Sb_Bi in cubic K₃Bi (on 1 of 8 sublattice sites) was studied in vdW-DF3-opt2 (remark: doubtful: it includes the strain energy of another functional's geometry), where its substitution energy equals -0.1 eV.

Within r2SCAN+SOC, Zn_Au (site 3 of 4) in trigonal Au₄Ga₃Sb₃ (P3m1, No. 156) (on 1 of 12 sublattice sites) (remark: doubtful: it includes the strain energy of another functional's geometry) is found to have a substitution energy of 0.6 eV.

Within r2SCAN, Mn substituting for Fe in FeSi (Pm-3m) (1 in 16) is found to have a substitution energy of -0.3 eV.

Zn_Ag in cubic CaYAgCu (F-43m, No. 216) (on 1 of 8 sublattice sites) was studied in PET-OMat-S (machine-learned potential), where its substitution energy equals 0.0 eV.

Within HSE06, Zn_Si in monoclinic Cu₅Si (Cm, No. 8) (on 1 of 6 sublattice sites) is found to have a substitution energy of -0.2 eV.

Ga_Cd in wurtz-stannite Ag₂CdSiS₄ (on 1 of 4 sublattice sites) was studied in PBEsol, where its substitution energy equals 1.0 eV.

Nb substituting for V in VSiSb (P4/nmm) (1 in 8) was studied in PBEsol, where its substitution energy equals -0.3 eV.

Within r2SCAN+rVV10, Au_Ru in tetragonal MoRu₂Ni (P4/mmm, No. 123) (on 1 of 16 sublattice sites) is found to have a substitution energy of 0.8 eV.

Gd_Ti in rock-salt TiC (on 1 of 16 sublattice sites) was studied in PBEsol, where its substitution energy equals 3.7 eV.

Within LDA, P_S (site 2 of 2) in trigonal TiSn₄S₂Se₈ (P3m1, No. 156) (on 1 of 6 sublattice sites) (remark: doubtful: it includes the strain energy of another functional's geometry) is found to have a substitution energy of 1.7 eV.

Br_Se in cubic Pt₃Bi₂Se₂ (I2₁3, No. 199) (on 1 of 8 sublattice sites) was studied in r2SCAN, where its substitution energy equals 0.7 eV.

S_Br in monoclinic PtBr₂I₂ (C2/m, No. 12) (on 1 of 10 sublattice sites) was studied in LDA (remark: doubtful: it includes the strain energy of another functional's geometry), where its substitution energy equals 1.9 eV.

Within r2SCAN+D3(BJ)-ATM+SOC, Te substituting for P in ZnGePAs (Cc) (1 in 8) (remark: doubtful: it includes the strain energy of another functional's geometry) is found to have a substitution energy of 1.3 eV.

Ga_Al in trigonal LuAuAl (P31m, No. 157) (on 1 of 9 sublattice sites) was studied in r2SCAN, where its substitution energy equals 0.1 eV.

Within AM05, Ge_Sn in pirquitasite (Ag₂ZnSnS₄) (I-4, No. 82) (on 1 of 4 sublattice sites) (remark: doubtful: it includes the strain energy of another functional's geometry) is found to have a substitution energy of 0.1 eV.

Pb_Ga (site 4 of 4) in rhombohedral Ga₆AsSb₅ (R3, No. 146) (on 1 of 12 sublattice sites) was studied in r2SCAN, where its substitution energy equals 1.4 eV.

Hf_Zr in tetragonal Zr₂Pd₉Ga (P4/mmm, No. 123) (on 1 of 4 sublattice sites) was studied in PET-OMAD-S (machine-learned potential), where its substitution energy equals -0.1 eV.

Li substituting for Zn (site 1 of 4) in Zn6SeTe5 (Pmm2) (1 in 12) was studied in HSE06, where its substitution energy equals 0.4 eV.

Si substituting for Al in Ca2AlGeP (P-1) (1 in 6) was studied in HSE06, where its substitution energy equals 1.1 eV.

Al_Zn in cubic ordered Hf₀.₅Zr₀.₅Zn₂ (F-43m, No. 216) (on 1 of 16 sublattice sites) was studied in PET-MAD-S 1.6 (machine-learned potential), where its substitution energy equals -0.5 eV.

Fe_Si in hexagonal Sc₅Si₃ (P6₃/mcm, No. 193) (on 1 of 12 sublattice sites) was studied in PBEsol, where its substitution energy equals 2.5 eV.

O_N (site 2 of 3) in monoclinic In₆N₃PAs₂ (Cm, No. 8) (on 1 of 9 sublattice sites) was studied in HSE06 (remark: doubtful), where its substitution energy equals -2.7 eV.

Br_Se in rhombohedral RbPt₂Se₃ (R-3m, No. 166) (on 1 of 12 sublattice sites) was studied in optPBE-vdW (remark: doubtful: it includes the strain energy of another functional's geometry), where its substitution energy equals 0.4 eV.

Cd_In in cubic Ta₃In (Pm-3n, No. 223) (on 1 of 8 sublattice sites) was studied in optB88-vdW (remark: doubtful: it includes the strain energy of another functional's geometry), where its substitution energy equals 0.6 eV.

W_Mo in cubic Mo₃Zn (Pm-3n, No. 223) (on 1 of 24 sublattice sites) was studied in PET-OMat-S (machine-learned potential), where its substitution energy equals 0.2 eV.

Within HSE06, Mg substituting for Li in LiCl2 (P-1) (1 in 8) (remark: doubtful: it includes the strain energy of another functional's geometry) is found to have a substitution energy of -0.9 eV.

Within PBEsol, As_Ge in tetragonal Zr₄NiGe (I422, No. 97) (on 1 of 4 sublattice sites) is found to have a substitution energy of -0.8 eV.

Within BLYP, I substituting for Se in Cu2CdSnS2Se2 (Fmm2) (1 in 8) (remark: doubtful: it includes the strain energy of another functional's geometry) is found to have a substitution energy of 0.6 eV.

Al_Sn in rhombohedral TiSn₃S₇Se (R3m, No. 160) (on 1 of 6 sublattice sites) was studied in PBEsol, where its substitution energy equals -0.8 eV.

Within HSE06, Ru_Co in orthorhombic LaCoC₂ (Amm2, No. 38) (on 1 of 8 sublattice sites) is found to have a substitution energy of 0.0 eV.

P_C (next to 1 Al) in tetragonal Y₅Al₃C₄ (P4/mbm, No. 127) (on 1 of 16 sublattice sites) was studied in BLYP (remark: doubtful: it includes the strain energy of another functional's geometry), where its substitution energy equals -0.5 eV.

S_N in pyrite-type GeN₂ (on 1 of 16 sublattice sites) was studied in mBEEF (remark: doubtful: it includes the strain energy of another functional's geometry), where its substitution energy equals 3.9 eV.